compound	symmetry	system	theory	remark	result
CsSnS3	-	(110)-oriented film, about 7 Å thick, with Te for the outermost S	HSE06 hybrid DFT	-	electron affinity χ 3.0 eV
MgCu2Zn4	I4/mmm, #139	neutral copper vacancy, 28-atom cell, from the pure elements	HSE06 hybrid DFT	doubtful: it includes the strain energy of another functional's geometry	E_f 1.1 eV
InCrBF6	P1, #1	oxygen-for-fluorine substitution (site 4 of 6), 4.17% O	DFT (PBEsol)	-	computed maximum gap around the Fermi energy 0.803 eV; computed gap between the highest occupied and lowest unoccupied levels 0.057 eV
WN2 (tungsten dinitride)	P6_422, #181	-	r2SCAN meta-GGA	-	formation energy per atom -0.3 eV per atom
Hf4GaSnN2	P-6m2, #187	-	HSE06 hybrid DFT	-	density of electronic states g(E) within roughly 0.4 eV on either side of the Fermi level 0.286 states/eV per atom
Mg3Pt7	-	(100)-oriented film, about 14 Å thick ({110} on the underlying cubic axes), with Cd for the outermost Mg	HSE06 hybrid DFT	-	computed energy gap 0.0 eV
HgZnTe2	Pmn21	(100) surface, 8.9 Å film	r2SCAN meta-GGA	-	electron affinity χ 3.9 eV
TlFeS2	C2/m, #12	neutral sulfur vacancy (site 1 of 2), 32-atom cell	DFT (PBEsol)	doubtful: the cells may be in different spin or electronic states, so their differences needn't come from the stated change	density of electronic states g(E) within roughly 0.4 eV on either side of the Fermi level 0.547 states/eV per atom